Computed values

[PBE0-D3(BJ)] the gas-phase reaction BF2(OH) → BF(OH) + F: B-F distance to the leaving ligand in the reactant = 1.327 Å, total Wiberg-Mayer bond order to the leaving ligand = 0.94, relaxed force constant of the bond that breaks = 656 N/m, Bader charge on the leaving ligand in the reactant = -0.84 e, electronic dissociation energy to unrelaxed fragments = 696 kJ/mol